First-principles data

decomposition of SiFI3* into SiI3* and F* over the Mo/Si-terminated (110) facet of MoSi2 in its tetragonal phase
functional: harmonic transition-state theory on RPBE//rev-vdW-DF2
remark: the saddle has no imaginary mode on a rigid slab; it probably has a faster way to split; an earlier saddle may be higher
log10 of the forward rate constant in s⁻¹ at 200 °C: 5.2
log10 of the forward rate constant in s⁻¹ at 300 °C: 6.5
log10 of the forward rate constant in s⁻¹ at 400 °C: 7.4
base-10 logarithm of the per-site reverse rate constant in s⁻¹ at 300 °C and unit coverages: 7.0
log₁₀ of the surface reaction probability per collision from the gas phase at 300 °C: 0.0

C* on O-precovered, Si-terminated tetragonal WSi$_2$(112) (12.1 O/nm²), 1.24 nm² cell
functional: rev-vdW-DF2
remark: the surface itself rearranges; the layer rearranges into a higher form than its reference, and a lower one may exist; may include a further rebuilding of the surface
nearest surface Si distance from adsorbate C: 1.92 Å
nearest surface W distance from adsorbate C: 1.93 Å

monoclinic HfO2 [P21/c], S on O's site next to Sn on Hf's site, charge +1, spin 1/2, on the O site with 3 Hf at a mean 2.08 Å, about C1 symmetry
functional: DD-PBE0 on HSE06 geometries
remark: this charge is never the stable one
total net spin on hafnium atoms: 0.02 electrons
total net spin on oxygen atoms: 0.50 electrons
total net spin on sulfur atoms: 0.48 electrons
total net spin on tin atoms: 0.00 electrons

N substituting for O near the a-HfO$_2$/a-InGa$_3$Zn$_2$O$_8$ interface, 0.6 Å into the amorphous InGa3Zn2O8 from interface 1, at a site bonded to 1 Ga + 1 Hf + 1 Zn
functional: TASK
remark: one site in one model; a metastable level in HSE06; the glass itself may hold the carrier; includes a wider rearrangement of the stack; not converged with the cell's size; the same calculation in HSE06 missed its lab check
(+1/0) charge transition level above the a-InGa$_3$Zn$_2$O$_8$ VBM: 1.96 eV

Be and Sn co-doped wurtzite GaN (12.5% and 12.5% of cation sites, respectively), stress-free, one quasi-random Ga36Be6Sn6N48 cell, uniform polarization reversal through the layered hexagonal structure
functional: DFT (PBEsol)
remark: the same calculation in r2SCAN+rVV10 missed its lab check; real films switch at far lower fields
E$_c$,int from the path's maximum slope, forward direction: 31.5 MV/cm
ideal coercive field from the steepest point of the switching energy profile, backward: 31.6 MV/cm

bare Pt(111), ordered monolayer of the phosphonic acid C11H25O3P (R-PO(OH)2 → RPO3H* + ½ H2, R = undecyl), 4.28 molecules per nm², 2 per cell
functional: r2SCAN+rVV10 on rev-vdW-DF2 geometries
remark: not checked against measurements
average reaction energy per adsorbate (uncoated surface and gas as reference, negative = favourable): -1.84 eV
substrate work function before coating: 5.84 eV

baddeleyite (zirconia), Te-for-O substitution, charge -1, spin 1/2, on the O site with 3 Zr at a mean 2.09 Å, about C1 symmetry, nucleus: Te with 4 Zr at 2.60 to 2.93 Å and 5 O at 2.71 to 2.99 Å, part of the defect, 2.6 Å from the atom with the most spin
functional: PBEsol on HSE06 geometries
remark: the isotropic part lacks core polarization; in a test radical the isotropic part was over 25% off the all-electron value
Fermi contact hyperfine coupling of ¹²⁵Te: 56.5 MHz
anisotropic ¹²⁵Te hyperfine constant b (A∥ = a + 2b): 4.01 MHz

4H-SiC (P63mc) with Zn on 1.56% of the Si sites (7.6×10²⁰ cm⁻³), periodic array of neutral dopants, site beside 4 C (hexagonal), at the undoped r2SCAN lattice, site symmetry 3m, no spin-orbit coupling
functional: LAK on r2SCAN geometries
remark: not checked against measurements; another form is close in energy, and other methods may prefer it; one dopant per cell can't show mixed charge states
host-band free-carrier density normalised to the dopant density: 0.00

initially bare Cu(111), then modified (added H: 6.1 per nm²), recoil ejection of CuH from the surface, kick along the outward normal to the group CuH as a whole with ligands that it shared with its neighbours, which has 9 Cu-Cu, 1 Cu-H and 2 H-Cu bonds to the surface and whose Cu lies 0.94 Å below the highest atom, 0.66 nm² cell at 0 K, one trajectory after a recoil of 5.365 eV
functional: r2SCAN molecular dynamics
increase in potential energy at t = 13.99 fs: 0.30 eV
increase in potential energy at t = 27.11 fs: 0.81 eV
increase in potential energy at t = 40.22 fs: 1.48 eV
increase in potential energy at t = 55.62 fs: 2.39 eV
increase in potential energy at t = 75.42 fs: 3.46 eV
increase in potential energy at t = 99.62 fs: 4.37 eV

amorphous SiO$_2$ slab terminated with OH at an areal density of 4.1 nm⁻², etch step (*O)SiF3 + HF(g) + iPrOH(g) → *OH + CH3(CH(CH3)(OH))(g) + SiF4(g) (HF breaking the last Si-O back bond, with iPrOH as the proton's relay; once the site has reacted with 2 HF), at the Si that starts bonded to F at 1.56, F at 1.57, F at 1.57 and O at 1.60 Å, whose 1.60 Å bond breaks, 1.45 nm² cell
functional: HSE06-D3(BJ)//r2SCAN+rVV10
remark: one patch of a glass that a learned potential made; one site of one small amorphous model; the surface is metastable, as it has a lower form
calculated band gap of the thin slab before the reaction step, including surface states: 7.52 eV
HOMO level of the slab before the etch step (E$_{vac}$ = 0): -9.15 eV
slab conduction band minimum (CBM) including surface states, relative to vacuum, before reaction: -1.63 eV
calculated thin-slab band gap including surface states after the reaction step and removal of any gaseous product: 7.55 eV
highest occupied energy level of the slab relative to vacuum after the reaction step and removal of any gaseous product: -9.04 eV
lowest unoccupied eigenvalue of the reacted slab, referenced to the vacuum level, with no gas-phase products present: -1.48 eV

a-GaZnO (Ga:Zn = 1:1), Ga atom (bonded to 4 O; 3.71 Å from the defect) at interstitial H (charge +1; as a hydroxyl; nearest metals Ga at 2.4 Å, Zn at 2.7 Å, Ga at 2.8 Å, Zn at 2.8 Å and Ga at 3.4 Å)
functional: r2SCAN meta-GGA
remark: such values missed their lab check; a learned potential made the glass
⁷¹Ga C_Q: -17.2 MHz
asymmetry parameter of the nuclear quadrupole interaction: 0.82

diamond cubic silicon [Fd-3m], pair made of Na at an interstitial site and C on a lattice site, net spin 0 μB at charge +1 and 1 μB at charge 0
functional: r2SCAN meta-GGA
remark: a lower electronic state was found; one charge is never the lowest (negative U); the pair isn't bound at some charges; from an extrapolated curve; such values missed their lab check
ΔE$_{rel}$ at q = 0, initial geometry q = +1: 0.35 eV